First-principles data

rhombohedral S (R-3) by r2SCANh => theoretical band-gap energy 3.06 eV [experiment: S (native sulfur, Fddd): band gap 2.6 eV (approximate)]